LiThSnSb (P4/nmm), (001) surface; PET-MAD; NH3 dissociation TS energy from a machine-learning potential on structures it optimized 0.23 eV; ΔE_ads of undissociated NH3 (relaxed and computed with an ML potential) -0.83 eV; E_ads(dissociated NH3, adjacent fragments, MLIP//MLIP) -1.12 eV
Ba2MgSn2 (#63); DFT-r2SCAN; ρ_calc 4.95 g/cm³; decomposition energy ΔE_d (compound minus competing phases) 14 meV atom⁻¹; cohesive energy (E_coh) 3.21 eV per atom; D(E_F) 0.17 per eV per atom
BaSbO2Cl (#129); r²SCAN+rVV10; formation energy per atom -2.2 eV per atom
brown phase BaNd2CuO5, (101) surface plane; DFT-r2SCAN; γ_surf 1.1 J/m^2
Si: silicon with 1 C and 2 N added, and 1 Si removed, structure fbf3cd; DFT-r2SCAN; total energy change from the initial state -4.18 eV
GeMe3(NiPr2), 120 °C; B3LYP-D3(BJ); transition-state energy on oxide 0.05 eV; reaction energy on the oxide surface -0.78 eV
MgZr4C2N3 (#156); DFT-r2SCAN; formation energy per atom -1.4 eV per atom
rock-salt LaP (Fm-3m), (100) surface; r²SCAN+rVV10; γ_surf 0.8 J/m^2
Ni3Sb2Se2 (#12), (001) surface plane, ISPIN = 1; DFT-r2SCAN; γ_surf 0.5 J/m^2
ZrMoP (#189); DFT-r2SCAN; formation energy per atom -1.1 eV per atom
Y2Zr2Cu7Al4 (Cmm2); DFT-r2SCAN; calculated bandgap energy 0.0 eV
SrAuSn3 (I4mm); DFT-PBE; mean atomic volume 29 Å³ per atom
SnSe, doped with 10^18.64 cm⁻³ Na, grown at 283 °C with anion share 1; r²SCAN; log10 p (cm^-3) 19.31; acceptor binding energy 0.00104 eV; solute supersaturation Δμ -0.223 eV
KYF4 (P4/mmm); DFT-r2SCAN; ρ_calc 3.73 g/cm³; cohesive energy (E_coh) 5.41 eV per atom [expt.: KYF4 (phase not stated): density 3.6 g/cm³]
Cu: the Cu(100) surface with 1 O and 1 H added, structure 068dbc; PBEsol; total energy change from the initial state -0.22 eV
SnS, doped with 10^20 cm⁻³ Na, grown at 700 °C with anion share 1; HSE (33% exact exchange) defect energies in mass action; log10 p (cm^-3) 20.05; log₁₀ of the concentration of compensating charges in cm⁻³ 16.74; solute supersaturation Δμ -0.0932 eV